Heusler ErAu$_{2}$In | PBEsol (remark: doubtful) | DOS near E$_{F}$ (about ±0.4 eV) 1.552 states/eV per atom | spin polarization P close to the Fermi level -74.23 %
CrMnAl [I4mm], Fe-for-Cr substitution, 1 of 9 replaced | HSE03 | DOS near E$_{F}$ (about ±0.4 eV) 0.564 states/eV per atom
Ti$_{3}$FeAl$_{3}$Si$_{2}$ [P31m] | AM05 | DOS near E$_{F}$ (about ±0.4 eV) 0.753 states/eV per atom
Cr$_{2}$WMoC$_{4}$ [Pmm2], Mn-for-Cr substitution (site 2 of 2), 1 of 8 replaced | PBEsol | DOS near E$_{F}$ (about ±0.4 eV) 0.284 states/eV per atom
SrMgRh$_{4}$ [F-43m], neutral missing Rh atom, supercell of 24 atoms | HSE03 | DOS near E$_{F}$ (about ±0.4 eV) 0.606 states/eV per atom
orthorhombic RuB$_{2}$, Li-for-Ru substitution, 1 of 8 replaced | PBEsol | DOS near E$_{F}$ (about ±0.4 eV) 0.244 states/eV per atom
LaAu$_{2}$Ge$_{2}$ [I4/mmm], Pd-for-Au substitution, 1 of 10 replaced | r²SCAN | DOS near E$_{F}$ (about ±0.4 eV) 0.295 states/eV per atom
TiCoAl5 [P4/mmm], neutral Co-on-Al antisite (11-fold site), 28-atom cell | PBEsol | DOS near E$_{F}$ (about ±0.4 eV) 0.475 states/eV per atom
Pd9AuSn2 [P4/mmm], neutral Au-on-Sn antisite, 24-atom cell | LDA | DOS near E$_{F}$ (about ±0.4 eV) 0.890 states/eV per atom
MgLa2Al [P4/mmm] | HSE06 | DOS near E$_{F}$ (about ±0.4 eV) 0.629 states/eV per atom
Ag5Pb2O6 [P-31m], neutral O interstitial, 39-atom cell | r²SCAN | DOS near E$_{F}$ (about ±0.4 eV) 0.190 states/eV per atom
TaMoCuAl$_{8}$ [Cm], neutral Cu-on-Al antisite (next to 7 Al, 3 Cu and 2 Mo), supercell of 33 atoms | HSE06 (remark: doubtful: the average over energy may be far from the value at the Fermi level itself, and can even change the other way) | DOS near E$_{F}$ (about ±0.4 eV) 0.197 states/eV per atom